{"formula": "amorphous InGaZnO4", "case": "O atom (bonded to 2 In and 1 Zn; 2.97 Å from the defect) at interstitial H (charge -1; as H on metal; nearest metals Zn at 1.6 Å, In at 1.9 Å, Zn at 2.6 Å, Ga at 3.0 Å and In at 3.3 Å)", "xc": "LAK on r2SCAN geometries", "remark": "such values missed their lab check; a learned potential made the glass; usually not the lowest form at this charge", "electric quadrupole coupling constant C_Q of the O-17 nucleus [MHz]": 4.54}
{"formula": "reaction SiF(OSiH3)(g) + e⁻ → SiF⁺(g) + SiH3O⁻(g) + e⁻", "xc": "r2SCAN-D4//ωB97X-D3(BJ)", "remark": "not checked against measurements", "thermochemical threshold E_th(0 K) [eV]": 9.93}
{"formula": "polar orthorhombic Pca2₁ HfO2 with a proton bound to O at the 180° domain wall on (010)", "case": "with the tetragonal pattern reversed and the polar layers in register, which is locally Pbca, charge +1, defect at (0.25, 0.75, 0.25) of the non-polar parent's cell, 3-fold O site, one defect per 53 Å² of wall", "xc": "LDA on r2SCAN+rVV10 geometries", "remark": "not checked against measurements; uncorrected for its images' field, which can attract the wall", "E_b to the domain wall (positive if attractive) [eV]": 0.012, "unsigned energy difference of the defect between the two domains [eV]": 0.001}
{"formula": "ZB gallium arsenide", "case": "vanadium substituting for gallium, neutral, 2 unpaired electrons, 1e20 defects/cm³", "xc": "HSE06 (partly with r2SCAN force constants) + T-matrix and Boltzmann transport", "remark": "the same calculation in r2SCAN missed its lab check; leaves out scattering by the defect's spin or reorientation; from a small supercell, whose images affect the defect strongly", "⟨τ_ph-def⁻¹⟩ at 0.5 THz (IFC perturbation only) [ns⁻¹]": 0.022, "⟨τ_ph-def⁻¹⟩ at 1 THz (IFC perturbation only) [ns⁻¹]": 0.44, "⟨τ_ph-def⁻¹⟩ at 1.5 THz (IFC perturbation only) [ns⁻¹]": 3.2, "⟨τ_ph-def⁻¹⟩ at 2 THz (IFC perturbation only) [ns⁻¹]": 19, "⟨τ_ph-def⁻¹⟩ at 3 THz (IFC perturbation only) [ns⁻¹]": 17, "⟨τ_ph-def⁻¹⟩ at 4 THz (IFC perturbation only) [ns⁻¹]": 1.7}
{"formula": "zircon-type hafnium silicate", "case": "zinc substituting for hafnium (Zn_Hf), charge -2, atom: Hf with 8 O at 2.02 to 2.31 Å, 3.5 Å from the defect", "xc": "r²SCAN", "ground-state q_Bader(Hf) [e]": 2.73, "shift in the QTAIM atomic charge of Hf from its value in the defect-free crystal [e]": -0.02}
{"formula": "interstitial N in the Cu(111) subsurface", "case": "2.0 N atoms/nm², most stable site up to 2.15 Å deep", "xc": "rev-vdW-DF2", "maximal displacement magnitude among host atoms [angstrom]": 0.23, "strain energy in the host matrix [eV]": 0.54}
{"formula": "SiF2CH3/NiSi(111) with mixed Ni/Si termination", "xc": "optB88-vdW//rev-vdW-DF2", "remark": "the same calculation in rev-vdW-DF2 missed its lab check", "reaction energy of formation from gaseous CH4, SiH4, HF and H2 [eV]": -3.43}
{"formula": "wurtzite Al0.67Sc0.33N with Be on 12.5% of the cation sites and compensating vacancies on 4.17% of the N sites", "case": "stress-free, one quasi-random Al26Sc16Be6N46 cell, uniform polarization reversal through the layered hexagonal structure", "xc": "r2SCAN+rVV10", "remark": "not checked against measurements", "switching barrier E_b [meV per formula unit]": 116.6, "relative energy of the reversed state (initial state = 0, dopants not redistributed) [meV per formula unit]": 36.2, "ferroelectric polarization P_s along c, half of the total reversal 2P_s [μC/cm²]": 95.2}
{"formula": "clean Si0.75Ge0.25(001)-2×1", "case": "band of the Si-Si stretch of SiH bonded to two Cl and Si (mixed with the motion of the slab's own bonds; symmetric Si-Cl stretch of Cl bonded to Si; one mode per cell) at the reacting site after the step SiH2Cl2(g) → SiHCl2* + H* (at the two atoms of one dimer (bare Si and bare Si)), 2.4 nm² cell", "xc": "r2SCAN+rVV10", "remark": "the product may have lower forms", "average bond length for the stretching mode [angstrom]": 2.319, "interatomic force constant along the bond axis, from the Cartesian Hessian [eV/Å²]": 9.9, "portion of the band attributable to the stated motion [%]": 30}
{"formula": "SiO2 on the polar planes of Al0.25Ga0.75N", "case": "Al atom (bonded to 4 N at 1.89 to 1.92 Å; 5.9 Å into the Al0.25Ga0.75N from the interface at the metal face (0001) of Al0.25Ga0.75N) in a stack", "xc": "HSE06", "remark": "one small model of the interface", "ground-state intrinsic atomic orbital charge q_IAO of Al [e]": 1.07}
{"formula": "initially bare wurtzite ZnO(10-10) after replacing 0.7 O per nm² by 2 F apiece", "case": "1.34 nm² cell", "xc": "RPBE//r2SCAN+rVV10", "shift of the vacuum level from the unmodified surface, relative to the potential deep in the slab [eV]": 0.23}
{"formula": "gaseous SiCl(NH2)2", "case": "name: diamidochlorosilicon", "xc": "ωB97X-D3(BJ)", "vibrational zero-point energy [eV]": 1.479, "ω_min (harmonic) [cm-1]": 196, "maximum harmonic vibrational wavenumber [cm-1]": 3706}
{"formula": "amorphous SiO2 with one OH group to six Si (modelled as Si36O75H6)", "case": "reaction Si-O + H2O → Si-OH + H-O of one molecule with one Si-O bond, at one 1.62 Å bond picked as typical, with the attacked Si bonded to 4 O, and the leaving O to 2 Si at an angle of 142° to the bond", "xc": "PBE0-D3(BJ) on r2SCAN+rVV10 geometries", "remark": "not checked against measurements; the glass is a bond-switching model", "pre-reactive complex energy relative to the separated reactants (free molecule and empty glass) [eV]": -0.66}
{"formula": "gas-phase reaction ZnHCl → Zn + HCl", "xc": "transition-state theory on r2SCAN-D4//PBE0-D3(BJ)", "remark": "not checked against measurements; the program warned about an electronic state", "log10 of the first-order rate coefficient at the high-pressure limit, in s⁻¹, at 200 °C": -15.7, "log10 of the first-order rate coefficient at the high-pressure limit, in s⁻¹, at 300 °C": -10.5, "log10 of the first-order rate coefficient at the high-pressure limit, in s⁻¹, at 400 °C": -6.8}
{"formula": "monoclinic hafnium oxide", "case": "cadmium substituting for hafnium (Cd_Hf), net spin 1 μB at charge -1 and 0 μB at charge -2", "xc": "HSE06", "remark": "one charge is never the lowest (negative U)", "ΔQ (-1/-2) [amu^½ Å]": 3.14, "maximum atomic displacement between charge states -1 and -2 [angstrom]": 0.21}
{"formula": "β-ZrF4(-111) surface", "case": "ligand transfer F* + Hacac → acac* + HF, which hands acac to a top Zr atom (originally bonded to 6 F), 1.80 nm² cell", "xc": "r2SCAN+rVV10", "ZPE correction to the activation energy from the adsorbed state [eV]": -0.12, "zero-point energy correction to the transition-state energy, relative to the separated reactants [eV]": -0.09, "ΔZPE_ads (before reaction) [eV]": 0.03, "zero-point vibrational energy correction to the overall reaction energy, separated reactants to separated products [eV]": -0.09}
{"formula": "isolated slab with 8 metal-atom layers built from bulk ferroelectric Pca21 Hf0.5Zr0.5O2 in the (001) orientation", "case": "polar axis c, Hf and Zr in alternate planes, with 1 × (OH⁻ added on the positive face and H⁺ added on the negative face) per 26 Å² cell", "xc": "PBEsol on r2SCAN+rVV10 geometries", "remark": "not checked against measurements; sensitive to the arrangement of H", "difference in vacuum energy level, positively poled face minus negatively poled face [eV]": 0.27}
{"formula": "β-silicon nitride", "case": "vanadium substituting for silicon, in its lowest form at each charge", "xc": "HSE06", "remark": "the supercell may bias an open shell's anisotropy; not checked against measurements", "lowest principal value of the force dipole tensor at defect charge q = -1, Fermi level at the top of the valence band (positive when it dilates the crystal) [eV]": 8.6, "middle principal elastic dipole moment at charge -1, Fermi level at VBM (sign convention: positive expands the crystal) [eV]": 15.2, "elastic dipole tensor, max. principal value (q = -1, E_F at VBM, > 0 for expansion) [eV]": 17.4}
{"formula": "zinc blende Si0.5Ge0.5", "case": "rhenium substituting for silicon (Re_Si), an ordered alloy, net spin 1 μB at charge 0 and 0 μB at charge -1", "xc": "DD-r2SCAN", "ΔQ (0/-1) [amu^½ Å]": 0.75, "maximum atomic displacement between charge states 0 and -1 [angstrom]": 0.03}
{"formula": "Ti-doped m-HfO2 (P21/c), 9.38 cat% Ti", "case": "stress-free, one quasi-random Hf29Ti3O64 cell", "xc": "LDA", "remark": "not checked against measurements", "shortest lattice parameter of the pseudocubic cell [angstrom]": 5.021, "intermediate-length cell edge in the pseudocubic setting [angstrom]": 5.116, "longest pseudocubic lattice parameter [angstrom]": 5.198}
{"formula": "a shorted capacitor of polar (Pca21) Hf0.5Zr0.5O2 (001) between Mo(110) electrodes", "case": "8 cation planes thick, ordered alloy, bcc Mo strained to fit the film, abrupt single-domain model, polarization counted from cubic fluorite, with Nb in place of all the outermost cations and 1/2 O added for each outermost cation at its top interface, polarized toward the top interface", "xc": "PBEsol with a finer k-mesh on r2SCAN+rVV10 geometries", "remark": "the same calculation in HSE06 missed its lab check", "electron injection barrier at the electrode from which the polarization points away [eV]": 1.42, "E_C − E_F at the interface that the polarisation points towards [eV]": 1.40, "p-type Schottky barrier with polarisation pointing away from the interface [eV]": 2.61, "hole SBH at the interface on the head side of the polarization vector [eV]": 2.64}
{"formula": "gas-phase reaction SbF3 + H2O → SbF2(OH) + HF", "xc": "transition-state theory on PBE0-D3(BJ)", "remark": "not checked against measurements; the saddle lies below the separated products; the barrier from the reactants' complex may be much higher", "log10(k′/s⁻¹), with k′ the pseudo-first-order rate constant at 100 Pa co-reactant and 200 °C": 0.0, "log10(k′/s⁻¹), with k′ the pseudo-first-order rate constant at 100 Pa co-reactant and 300 °C": 0.5, "log10(k′/s⁻¹), with k′ the pseudo-first-order rate constant at 100 Pa co-reactant and 400 °C": 0.9}
{"formula": "adsorbate-free Mo (110) facet", "case": "Br atom (bonded to H, and to 2 Mo of the surface) of intact adsorbed HBr, coverage 0.89 per nm²", "xc": "PBEsol ΔSCF on r2SCAN+rVV10 geometries", "remark": "at best metastable, as a reacted form is lower", "Br 3d5/2 binding energy (referenced to the Fermi level, calibrated to one measured line) [eV]": 70.96}
{"formula": "hydrogenated amorphous silicon carbide (SiC:H) with 42% H (modelled as Si40C44H60)", "case": "one He atom, at one cell's lowest site, centred 2.37 Å from the nearest atom of the undisturbed glass, closest contact He to H 2.40 Å", "xc": "PBE0-D3(BJ) on r2SCAN+rVV10 geometries", "remark": "not checked against measurements; the glass is a bond-switching model", "ΔE_sol (free gas → dissolved state, negative if exothermic) [eV]": -0.03}
{"formula": "wurtzite gallium nitride", "sg": "No. 186", "case": "lanthanum substituting for gallium (La_Ga), neutral, 1e20 defects/cm³", "xc": "HSE06 (partly with r2SCAN force constants) + T-matrix and Boltzmann transport", "remark": "the same calculation in r2SCAN missed its lab check; from a small supercell, whose images affect the defect strongly", "lattice thermal conductivity perpendicular to the c axis at 300 K [W/(m K)]": 93.8, "lattice contribution to the thermal conductivity in the c direction at 300 K [W/(m K)]": 89.6}
{"formula": "non-crystalline Al2O3 with 7.2 surface OH groups per square nanometer", "case": "reaction O-H* + BuCCH → O-(BuCCH·H)* (BuCCH = 1-hexyne), 1.11 nm² cell", "xc": "HSE06-D3(BJ)//r2SCAN+rVV10", "remark": "not checked against measurements; includes a surface proton's move; one patch of a glass that a learned potential made; other bonds change too; the slab has a lower form", "reaction energy to the adsorbed products, relative to the separated reactants [eV]": -0.96}
{"formula": "F-covered bixbyite In2O3(111) with 3.4 F atoms per nm²", "case": "reaction InBr2* + F* + HBr(g) → InBr3* + HF(g) at a top In atom (originally bonded to 3 O and 3 F), 1.78 nm² cell", "xc": "r2SCAN+rVV10", "remark": "not checked against measurements; a state may be metastable", "ligand uptake energy (negative = exothermic) [eV]": -0.39}
{"formula": "non-crystalline SiO2 with 4.1 surface OH groups per square nanometer", "case": "reaction Mo(CO)6 → Mo(CO)5* + CO at a full inhibitor layer of HCOOH (bound by HCOOH + OH* → CHO2* + H2O; 4.1 per nm²), 1.45 nm² cell", "xc": "r2SCAN+rVV10", "remark": "an unconfirmed saddle; one patch of a glass that a learned potential made; the slab has a lower form", "net Bader charge of the reacting O atom at the TS [e]": -1.68, "net Bader charge of the reacting Mo atom at the TS [e]": 1.41, "net Bader charge of the reacting C atom at the TS [e]": 1.17}
{"formula": "gas-phase dissociation GaCl2(SMe) → GaCl(SMe) + Cl", "xc": "CCSD(T)//ωB97X-D3(BJ)", "remark": "not checked against measurements", "bond strength (BDE, 0 K) [eV]": 4.26}
{"formula": "Rh(cyclo[C(CHCH3)CHCHCHCH]) adsorbed on Rh(111) precovered with 3.0 I per nm²", "case": "1.01 nm² cell", "xc": "rev-vdW-DF2", "total net Bader charge summed over the adsorbate atoms [e]": -0.12, "ΔWF on adsorption [eV]": -0.50, "highest unscaled harmonic adsorbate frequency ω_max [cm-1]": 3085}
{"formula": "HfOsSi", "sg": "P-62m", "case": "r2SCAN structure", "xc": "LAK", "G/A (ballistic) across (0001) [×10¹⁵ S/m²]": 0.811, "G/A (ballistic) across (10-10) [×10¹⁵ S/m²]": 0.262, "G/A (ballistic) across (11-20) [×10¹⁵ S/m²]": 0.260, "G/A (ballistic) across (10-11) [×10¹⁵ S/m²]": 0.708}
{"formula": "Si(001)-2×1 with H termination", "case": "reaction SnCl2(g) + H* → SnHCl2* (insertion in a surface bond) at a surface Si atom, 2.36 nm² cell", "xc": "rev-vdW-DF2//r2SCAN+rVV10", "remark": "not checked against measurements", "transition-state energy above the adsorbed reactants [eV]": 1.49, "energy of the activated complex with the isolated reactants taken as zero [eV]": 0.89, "reverse activation energy [eV]": 1.18, "overall energy barrier (largest rise from any state to a subsequent one) [eV]": 1.49}